{"formula": "D023-ZrGa3", "sg": "I4/mmm", "xc": "r2SCAN", "mean Bader basin volume (Zr) [Å³]": 14.9, "mean Bader basin volume (Ga) [Å³]": 17.8}
{"formula": "Y4Co2Zn3", "sg": "#10", "xc": "r2SCAN", "mean Bader basin volume (Y) [Å³]": 17.1, "mean Bader basin volume (Co) [Å³]": 19.8, "mean Bader basin volume (Zn) [Å³]": 26.0}
{"formula": "Zr6Cr7", "sg": "#12", "xc": "r2SCAN", "mean Bader basin volume (Zr) [Å³]": 18.6, "mean Bader basin volume (Cr) [Å³]": 17.9}
{"formula": "ordered LaCo2Ge0.5Si1.5", "sg": "#99", "xc": "r2SCAN", "mean Bader basin volume (La) [Å³]": 20.3, "mean Bader basin volume (Co) [Å³]": 14.0, "mean Bader basin volume (Ge) [Å³]": 18.5, "mean Bader basin volume (Si) [Å³]": 16.5}
{"formula": "ordered Cs0.5Rb0.5CaP", "sg": "#99", "xc": "r2SCAN+rVV10", "mean Bader basin volume (Cs) [Å³]": 41.4, "mean Bader basin volume (Rb) [Å³]": 32.1, "mean Bader basin volume (Ca) [Å³]": 15.3, "mean Bader basin volume (P) [Å³]": 47.8}
{"formula": "Ta2CuSi", "sg": "#38", "xc": "r2SCAN", "mean Bader basin volume (Ta) [Å³]": 15.1, "mean Bader basin volume (Cu) [Å³]": 14.1, "mean Bader basin volume (Si) [Å³]": 15.7}
{"formula": "Fe3Co5", "sg": "#38", "xc": "r2SCAN", "mean Bader basin volume (Fe) [Å³]": 11.0, "mean Bader basin volume (Co) [Å³]": 11.4}
{"formula": "BaSmCuS3", "sg": "#63", "xc": "r2SCAN", "mean Bader basin volume (Ba) [Å³]": 26.3, "mean Bader basin volume (Sm) [Å³]": 17.2, "mean Bader basin volume (Cu) [Å³]": 13.7, "mean Bader basin volume (S) [Å³]": 28.8}